Within HSE, a neutral Mn vacancy (12-fold site) in cubic Mn4C (Pm-3m, No. 221) (in the carbon-rich limit, using a cell of 40 atoms) (remark: doubtful: it includes the strain energy of another functional's geometry) is found to have an E_form of 1.05 eV.
Within GGA-PBEsol, a neutral P vacancy in GaBPAs (R3m) (under -1.2% of biaxial strain in the (0001) plane (on the ordered crystal's own axes), 28-atom cell, from the pure elements) is found to have an E_form of 1.79 eV.
Neutral interstitial B in orthorhombic Ca3Zn (Cmcm, No. 63) (in the calcium-rich limit, using a cell of 24 atoms) was studied in WC (remark: doubtful: it includes the strain energy of another functional's geometry), where its E_form equals 0.72 eV.
A neutral Pt-on-Al antisite defect (8-fold site) in tetragonal RuPtNi2Al2 (P4mm, No. 99) (24-atom host supercell, chemical potentials taken from the elemental phases) was studied in r2SCAN+rVV10, where its E_form equals 0.96 eV.
A neutral In vacancy (site 2 of 3) in triclinic In3Ga4Sb7 (P1, No. 1) (28-atom host supercell, chemical potentials taken from the elemental phases) was studied in rev-vdW-DF2 (remark: doubtful: it includes the strain energy of another functional's geometry), where its E_form equals 1.60 eV.
Within SCAN+rVV10, a neutral Ba interstitial in rhombohedral Ba4PtO6 (R-3c, No. 167) (44-atom host supercell, chemical potentials taken from the elemental phases) (remark: doubtful: it includes the strain energy of another functional's geometry) is found to have an E_form of 2.76 eV.
Within rev-vdW-DF2, a neutral In-on-Al antisite defect (site 1 of 3) in orthorhombic In3GaAl3P7 (Imm2, No. 44) (28-atom host supercell, chemical potentials taken from the elemental phases) (remark: doubtful: it includes the strain energy of another functional's geometry) is found to have an E_form of 1.06 eV.
Within GGA-PBEsol, neutral interstitial H in orthorhombic Pt3B (P2221, No. 17) (in the platinum-rich limit, using a cell of 32 atoms) is found to have an E_form of 0.07 eV.
A neutral Al vacancy in hexagonal Sc2Cu3Al (P63/mmc, No. 194) (36-atom host supercell, chemical potentials taken from the elemental phases) was studied in r2SCAN+rVV10 (remark: doubtful: it includes the strain energy of another functional's geometry), where its E_form equals 2.95 eV.
Within r²SCAN, a neutral Br interstitial in Ba2CN2Br2 (C2/m) (28-atom cell, from the pure elements) is found to have an E_form of 0.33 eV.
A neutral Mg vacancy (site 1 of 2) in rhombohedral Mg4Ta3TiN8 (R-3m, No. 166) (32-atom host supercell, chemical potentials taken from the elemental phases) was studied in GGA-PBEsol, where its E_form equals 2.09 eV.
Within GGA-PBEsol, a neutral Ni vacancy in cubic Mo3Ni2N (P4132, No. 213) (24-atom host supercell, chemical potentials taken from the elemental phases) is found to have an E_form of 2.67 eV.
A neutral La vacancy in tetragonal La2AgCu4Ge3 (P-4m2, No. 115) (30-atom host supercell, chemical potentials taken from the elemental phases) was studied in GGA-PBEsol (remark: doubtful), where its E_form equals 4.44 eV.
Within GGA-PBEsol, a neutral Ag vacancy (site 3 of 3) in tetragonal Ba2Ag4SnGe3 (P-4m2, No. 115) (40-atom host supercell, chemical potentials taken from the elemental phases) is found to have an E_form of 0.73 eV.
Neutral interstitial B in rhombohedral ordered Hf0.5Ti0.5N (R3m, No. 160) (28-atom host supercell, chemical potentials taken from the elemental phases) was studied in r²SCAN, where its E_form equals 1.68 eV.
Neutral interstitial H in rhombohedral RbLi2InCl6 (R-3, No. 148) (30-atom host supercell, chemical potentials taken from the elemental phases) was studied in r2SCAN+D3(BJ)-ATM (remark: doubtful: it includes the strain energy of another functional's geometry), where its E_form equals 1.98 eV.